First-principles data

Task: estimate the r2SCAN+rVV10 result for the (312) surface of CsAlTe2 (space group I-42d).
Answer: surface energy 0.39 J m-2

Task: estimate the DFT (r2SCAN) result for the (111) surface of AcSnGe (space group Cmcm).
Answer: surface energy 0.54 J m-2

Q: What does DFT (r2SCAN) give for the (10-11) surface of Hf2W3Al (space group R-3m)?
A: The surface energy is 2.68 J m-2.

Task: estimate the r2SCAN+rVV10 result for the (110) surface of SrAg2GeS4 (space group #40).
Answer: surface energy 0.52 J m-2

Q: What does DFT (r2SCAN) give for the (100) surface of MnHfN2 (space group #33)?
A: The surface energy is 1.77 J m-2.

Q: What does r2SCAN+rVV10 give for the (111) surface of VO(AsO4) (space group Cc)?
A: The surface energy is 0.86 J m-2.

Q: What does DFT (r2SCAN) give for the (211) surface of Ac3Se4 (space group #220)?
A: The surface energy is 0.60 J m-2.

Q: What does DFT (r2SCAN) give for the (10-10) surface of Er6RuPd2 (space group #189)?
A: The surface energy is 1.03 J m-2.

Q: What does DFT (r2SCAN) give for the (100) surface of CuMg2AlS4 (space group Pmn21)?
A: The surface energy is 0.63 J m-2.

Q: What does DFT (r2SCAN) give for the (1-22) surface of Y6Mg3O2N2H2Se6 (space group #2)?
A: The surface energy is 0.59 J m-2.

Task: estimate the DFT (r2SCAN) result for the (31-5) surface of Pt2Sc2O7 (space group C2/c) (remark: may be polar).
Answer: surface energy 1.58 J m-2

Task: estimate the DFT (r2SCAN) result for the (130) surface of CaZr2O4 (space group #63).
Answer: surface energy 1.02 J m-2

Task: estimate the r2SCAN+D4 result for the (001) surface of AlMo3Si2(NH)2(OH)N6 (space group #8) (remark: may be polar).
Answer: surface energy 2.44 J m-2

Q: What does DFT (r2SCAN) give for the (01-12) surface of MgHfAs2 (space group #164)?
A: The surface energy is 0.87 J m-2.

Task: estimate the r2SCAN+rVV10 result for the (112) surface of CdF2·2H2O (space group #119).
Answer: surface energy 0.46 J m-2

Q: What does r2SCAN+rVV10 give for the (331) surface of Ag6Al8S15 (space group #196) (remark: perhaps lowered by a distortion)?
A: The surface energy is 0.40 J m-2.